First-principles data

With r2SCAN, we obtain for interfacial Ga in the Cu(111)/Ti-TiN(111) coincidence interface (Ti-terminated TiN) (one solute atom per 0.66 nm², matched at 4:3 surface cells, rotated by 30°, TiN strained by -2.4% and -2.4%) (remark: not checked against measurements; an idealized interface, with no sites tried inside the TiN; the conductor would break within itself first) a free-surface segregation energy, solute on the TiN fracture surface, referenced to a substitutional site in bulk copper (negative if bound) of -0.03 eV.